DFT results

[r2SCAN + one-dimensional multiphonon theory with HSE06 coupling] monoclinic ZrO₂, Cd_Zr center, total magnetic moment 1 μB for q = +1 and 0 μB for q = 0 (remark: the same atoms are lower as another defect; the host also self-traps holes; from an extrapolated curve; such values missed their lab check badly, and real capture can be far faster): direct multiphonon hole capture cross-section at room temperature, charge state 0 = 2.8e-16 cm²
[DD-r2SCAN + one-dimensional multiphonon theory with HSE06 coupling] beta-Si₃N₄ (No. 176), P_Si-Va_N pair, N site type: 3 × Si at mean 1.74 Å, spin polarization 1 μB at q = +1 and 0 μB at q = 0 (remark: one charge is never the lowest (negative U); such values missed their lab check badly, and real capture can be far faster): direct multiphonon hole capture cross-section at room temperature, charge state 0 = 5.6e-18 cm²